Computed values

PBEsol run on CoAgAu5 intermetallic in #160, spins antiparallel between neighbouring (11-20) planes finished: theoretical density = 16.92 g/cm3, avg. NN distance rNN = 2.742 angstrom